We ran r²SCAN+U on F3 Na2 O8 P1 S1 V2 (F222) and found that its formation energy from the elements is -2.52 eV/atom.
When Ga2SiO5 (P63/mmc) is calculated with r2SCAN, the formation energy from the elements is -2.13 eV/atom.
When F11 Li1 Mn2 Rb3 Sc1 (P4/nmm) is calculated with r²SCAN+U, the formation energy from the elements is -3.29 eV/atom.
When Mg1 Mn1 Ta2 (P4/nmm) is calculated with r2SCAN, the formation energy from the elements is -0.04 eV/atom.
When Co2 Mo1 Nb1 S6 (P6_3/mmc) is calculated with r²SCAN+rVV10, the formation energy from the elements is -0.76 eV/atom.
We ran r2SCAN on As4 Nb2 Sr3 (P2) and found that its formation energy from the elements is -0.95 eV/atom.
When Cu1 Ru2 Sn1 (P2_1/m) (ISPIN = 1) is calculated with r2SCAN, the formation energy from the elements is 0.01 eV/atom.
We ran r2SCAN on Mn2Pd (Cmcm) and found that its formation energy from the elements is -0.24 eV/atom.
When CrSn3P4 (P-3) is calculated with r²SCAN+rVV10, the formation energy from the elements is -0.12 eV/atom.
We ran r²SCAN+rVV10 on Ir1 O5 Sb2 (Cc) and found that its formation energy from the elements is -1.27 eV/atom.
We ran HSE06+D3 on (C2H5ON)(As4O6) (P-1) and found that its formation energy from the elements is -0.83 eV/atom.
When HgGaTeSeI (Cm) is calculated with r²SCAN+rVV10, the formation energy from the elements is -0.36 eV/atom.
When Mn4 Pd3 Zn1 (Pmmm) is calculated with r2SCAN, the formation energy from the elements is -0.39 eV/atom.
We ran r2SCAN on B1 Be1 Ta1 (P4_2mc) and found that its formation energy from the elements is -0.73 eV/atom.
When Mo1 Se4 Tl2 (Pnma) is calculated with r²SCAN+rVV10, the formation energy from the elements is -0.44 eV/atom.
When Mn2 Sn1 (Fm-3m) is calculated with r²SCAN+rVV10, the formation energy from the elements is 0.08 eV/atom.
We ran r2SCAN on In1 O4 Ru1 (Pnc2) and found that its formation energy from the elements is -1.35 eV/atom.
We ran r2SCAN on Ga3 Lu1 O6 (C2/c) and found that its formation energy from the elements is -2.49 eV/atom.
When Hf1 Nb1 Ni2 (Pm) is calculated with r2SCAN, the formation energy from the elements is -0.32 eV/atom.
We ran r2SCAN on N2 Ti1 Zr2 (C2/m) and found that its formation energy from the elements is -1.64 eV/atom.
When Ir1 O5 Y2 (P-4m2) is calculated with r2SCAN, the formation energy from the elements is -2.71 eV/atom.
When Lu2 O5 Sr2 (P2_1/m) is calculated with r2SCAN, the formation energy from the elements is -3.43 eV/atom.
When Ga2 O3 S1 Sr1 (R-3) is calculated with r²SCANh, the formation energy from the elements is -2.22 eV/atom.
When Bi1 F7 Ru1 (C2/m) is calculated with r²SCAN+rVV10, the formation energy from the elements is -2.21 eV/atom.